DFT results

compound & space group & method & remark & formation energy per atom [eV/atom] \\
\hline
BaSrRuO4 & I4mm & PW91 & doubtful: it includes the strain energy of another functional's geometry & -2.20 \\